Calculated properties

According to PBEsol, Pb5S2SeTe2 (space group C2/m, monoclinic) (remark: doubtful) has an average electron effective mass of 0.12 mₑ.
At the GLLB-SC level, Zn2Ca3BaN2As2 (space group Pm, monoclinic) shows an average electron effective mass of 0.97 mₑ.
According to WC, Sr2SiS4 (space group P2_1/m, monoclinic) has an average electron effective mass of 0.89 mₑ.
At the PBEsol+U level, TiAu2F6 (space group P-31m, trigonal) shows an average electron effective mass of 0.76 mₑ.
According to r2SCAN+rVV10, C3H3BrN2O3 (space group P2_1/m, monoclinic) (-1% biaxial strain in the (001) plane) has an average electron effective mass of 3.84 mₑ.
According to PBEsol, ZnLiNaS2 (space group P3m1, trigonal) (on the lattice of NaLiZnSe2) has an average electron effective mass of 0.19 mₑ.
According to WC, In2Zn3Se6 (space group R3, rhombohedral) has an average electron effective mass of 0.10 mₑ.
At the SCAN level, LuLiS2 (space group R-3m, rhombohedral) (-4.5% biaxial strain in the (0001) plane, other dimensions held) shows an average electron effective mass of 0.39 mₑ.
According to PBEsol, Ba2Ga2O5 (space group Ima2) (on the lattice of Ba2In2O5) has an average electron effective mass of 0.18 mₑ.
At the PBEsol+D3(BJ) level, C10H3Br2Cl2IN2 (space group P1, triclinic) (remark: doubtful) shows an average electron effective mass of 5.70 mₑ.
According to PBEsol, Al4InAs4Sb (space group R3m, rhombohedral) (-0.5% biaxial strain in the (0001) plane) has an average electron effective mass of 0.08 mₑ.
According to vdW-DF-cx, Sc2SnTe4 (space group I-4m2, tetragonal) (remark: doubtful: the gap is so narrow that the bands may be inverted) has an average electron effective mass of 0.43 mₑ.